| formula | symmetry | method | remark | energy of formation [eV per atom] | measured |
|---|---|---|---|---|---|
| antifluorite dimagnesium germanide | - | PET-MAD-S 1.6+D3(BJ) (machine-learned potential) | - | -0.36 | formation enthalpy -27.53 kcal/mol (298 K) |
| orthorhombic intermetallic RePt3Fe4 | Fmm2 | PET-OMat-S (machine-learned potential) | not the ground state | -0.05 | - |